DFT results

Formula; Space group; Functional; Remark; Energy of mixing from Al5As4Sb and Al5P4Sb in the R-3m structure [meV/atom]
Al₁₀As₃P₅Sb₂; Pm; AM05; doubtful: it includes the strain energy of another functional's geometry; 7.361